Calculated properties

Q: What does rev-vdW-DF2 give for Ru(cyclo[C(CH2CH2)CHCHCHCHCH]) adsorbed on Ru(10-15) precovered with 13.3 O per nm² (1.35 nm² cell) (remark: the layer rearranges into a higher form than its reference, and a lower one may exist; the search may have missed a lower arrangement of the layer)?
A: The minimum Ru(ads)-Ru(surf) bond distance is 2.59 Å, the Ru–C bond length in the adsorbate is 2.14 Å and the r_max(C–C), adsorbate-internal bonds is 1.53 Å.